Computed values

r²SCAN predicts that InNbO4 in P2/c (+2% biaxial strain in the (001) plane) has a hole effective mass (harmonic mean over directions) of 2.018 mₑ, an elastic strain energy of 7.874 meV/atom and a ⟨σ∥⟩ (tension positive) of 5.327 GPa.